First-principles data

With r2SCAN, we obtain for monoclinic ZrO2 (sheared by +2.25% between the [100] and [010] axes) an energy relative to the unstrained cell of 2.482 meV/atom and a shear stress of 2.935 GPa.
With SevenNet-l3i5 (machine-learned potential), we obtain for MnAl (space group Pm-3m, cubic) (biaxial ε_∥ = +2.4%, (001) plane) an energy relative to the unstrained cell of 2.645 meV/atom and a mean in-plane stress, positive in tension of 1.438 GPa.
With rev-vdW-DF2, we obtain for SnS2 (space group P21/c, monoclinic) (biaxial ε_∥ = -1%, (100) plane) an energy relative to the unstrained cell of 0.853 meV/atom and a mean in-plane stress, positive in tension of -0.407 GPa.
With PET-MAD-S 1.6 (machine-learned potential), we obtain for K3AsP2 (space group C2/c, monoclinic) (+1.6% strain applied along the [100] axis) an energy relative to the unstrained cell of 0.353 meV/atom and a uniaxial stress, positive in tension of 0.202 GPa.
With PBEsol, we obtain for A15 Mo3Si (-3% strain applied along the [001] axis) an energy relative to the unstrained cell of 19.55 meV/atom and a uniaxial stress, positive in tension of -14.71 GPa.
With PET-OMat-S (machine-learned potential), we obtain for Mo4AlGeC2 (space group P-6m2, hexagonal) (biaxial ε_∥ = -1.2%, (10-10) plane) an energy relative to the unstrained cell of 3.926 meV/atom and a mean in-plane stress, positive in tension of -3.951 GPa.
With PET-OMAD-S (machine-learned potential), we obtain for Al4N2AsSb (space group Pmm2, orthorhombic) (biaxial ε_∥ = +1%, (100) plane) (remark: doubtful: it relaxed to a cell whose proportions differ from the given one's by over 8%) an energy relative to the unstrained cell of 1.445 meV/atom and a mean in-plane stress, positive in tension of 1.250 GPa.
Calculations on Ca4FeNi2C5 (space group C2/m) (+1.5% biaxial strain in the (001) plane) with HSE06 (remark: not the ground state; doubtful) yield an energy relative to the unstrained cell of 2.737 meV/atom and a mean in-plane stress, positive in tension of 1.653 GPa.
With PET-OMat-S (machine-learned potential), we obtain for Ta3Rh5 (space group Cmmm, orthorhombic) (biaxial ε_∥ = -2.4%, (010) plane) an energy relative to the unstrained cell of 20.13 meV/atom and a mean in-plane stress, positive in tension of -9.071 GPa.
Calculations on Cs2AgBiBr6 (space group Fm-3m, cubic) (biaxial ε_∥ = +3%, (111) plane) with PBEsol+D3(BJ) yield an energy relative to the unstrained cell of 6.015 meV/atom and a mean in-plane stress, positive in tension of 0.947 GPa.
With r2SCAN, we obtain for Cd4S2SeTe (space group P3m1, trigonal) (-3% strain along the [0001] axis, no transverse cell relaxation) an energy relative to the unstrained cell of 7.419 meV/atom and a uniaxial stress, positive in tension of -2.514 GPa.
Calculations on SnTaO3 (space group C2, monoclinic) (biaxial ε_∥ = -0.8%, (100) plane) with PBEsol yield an energy relative to the unstrained cell of 0.974 meV/atom and a mean in-plane stress, positive in tension of -0.957 GPa.
Calculations on A15 W (-1% strain applied along the [110] axis) with r2SCAN yield an energy relative to the unstrained cell of 1.745 meV/atom and a uniaxial stress, positive in tension of -3.395 GPa.
With MACE-MPA-0 (machine-learned potential), we obtain for Al8SiCN4S2 (space group Amm2) (-3% uniaxial strain along [100]) an energy relative to the unstrained cell of 5.353 meV/atom and a uniaxial stress, positive in tension of -4.040 GPa.
Calculations on C2H2N4O12 (space group P21/c) (+1.2% biaxial strain in the (010) plane) with PET-OMat-S+D3(BJ) (machine-learned potential) yield an energy relative to the unstrained cell of 0.174 meV/atom and a mean in-plane stress, positive in tension of 0.179 GPa.
Calculations on Pt5NiPdSi2 (space group I-4m2, tetragonal) (biaxial ε_∥ = -0.5%, (001) plane) with PET-MAD-S 1.6 (machine-learned potential) yield an energy relative to the unstrained cell of 0.599 meV/atom and a mean in-plane stress, positive in tension of -1.264 GPa.
With r²SCAN+D3(BJ), we obtain for HfSn2S2Se4 (space group Cm, monoclinic) (+1.6% strain applied along the [010] axis) an energy relative to the unstrained cell of 2.171 meV/atom and a uniaxial stress, positive in tension of 1.737 GPa.
Calculations on SnSi4 (space group I-4m2, tetragonal) (biaxial ε_∥ = +1%, (001) plane) with PET-MAD-S 1.6 (machine-learned potential) yield an energy relative to the unstrained cell of 1.695 meV/atom and a mean in-plane stress, positive in tension of 1.197 GPa.
With MACE-MPA-0 (machine-learned potential), we obtain for CdHgSSe (space group P3m1, trigonal) ((0001) in-plane biaxial strain of -2.4%, no out-of-plane cell relaxation) an energy relative to the unstrained cell of 10.59 meV/atom and a mean in-plane stress, positive in tension of -2.604 GPa.
Calculations on Na5AgAs2S8 (space group Pm) (+1.5% uniaxial strain along [010], other dimensions held) with PBEsol yield an energy relative to the unstrained cell of 0.456 meV/atom and a uniaxial stress, positive in tension of 0.562 GPa.
With GFN1-xTB (tight binding), we obtain for GaAl2P3 (space group Cc, monoclinic) (+2% strain applied along the [100] axis) an energy relative to the unstrained cell of 2.662 meV/atom and a uniaxial stress, positive in tension of 1.987 GPa.
With MACE-MPA-0 (machine-learned potential), we obtain for Rb4Al5In (space group Imm2, orthorhombic) (biaxial ε_∥ = +2%, (001) plane) an energy relative to the unstrained cell of 3.069 meV/atom and a mean in-plane stress, positive in tension of 0.705 GPa.
With rev-vdW-DF2, we obtain for Hg2SO4 (space group P2/c, monoclinic) ((001) in-plane biaxial strain of +2.4%, no out-of-plane cell relaxation) an energy relative to the unstrained cell of 5.160 meV/atom and a mean in-plane stress, positive in tension of 2.325 GPa.
Calculations on CePt (space group Cmcm, orthorhombic) (+1.2% strain applied along the [100] axis) with PET-OMat-S (machine-learned potential) yield an energy relative to the unstrained cell of 0.581 meV/atom and a uniaxial stress, positive in tension of 0.647 GPa.